When tetragonal NbTa2 (100) (I4/mmm, No. 139) (film 9.8 angstroms in thickness) is calculated with HISS+SOC, the electronic density of states near the Fermi level (within about 0.2 eV) is 0.684 states/eV per atom. When monoclinic AuPd5 (100) (C2/m, No. 12) (film 4.5 angstroms in thickness) is calculated with PBEsol, the electronic density of states near the Fermi level (within about 0.2 eV) is 2.071 states/eV per atom. We ran rev-vdW-DF2 on the (11-20) surface of HfZrAsP (P-3m1) (5.5 Å film) and found that its electronic density of states near the Fermi level (within about 0.2 eV) is 0.430 states/eV per atom. We ran PBEsol on tetragonal ZrLaSi (P4/nmm, No. 129) and found that its electronic density of states near the Fermi level (within about 0.2 eV) is 1.265 states/eV per atom, its elastic stiffness coefficient c11 is 99.52 GPa, its elastic stiffness coefficient c12 is 57.39 GPa, its elastic stiffness coefficient c13 is 49.70 GPa, its elastic stiffness coefficient c33 is 119.3 GPa and its elastic stiffness coefficient c44 is -10.59 GPa. When the (001) surface of AgAl3 (Pmmn) (11.1 Å film) is calculated with v2-sregTM (remark: doubtful), the electronic density of states near the Fermi level (within about 0.2 eV) is 0.330 states/eV per atom. We ran LDA on tetragonal In3Pd4Hf (100) (I4/mmm, No. 139) (film 11.6 angstroms in thickness) and found that its electronic density of states near the Fermi level (within about 0.2 eV) is 0.428 states/eV per atom. We ran HSE06 on the (110) surface of VW2Si6 (I4/mmm) (4.5 Å film) and found that its electronic density of states near the Fermi level (within about 0.2 eV) is 0.407 states/eV per atom. We ran r²SCAN+SOC on the (110) surface of Hf2VC3 (I4/mmm) (4.5 Å film) and found that its electronic density of states near the Fermi level (within about 0.2 eV) is 0.351 states/eV per atom.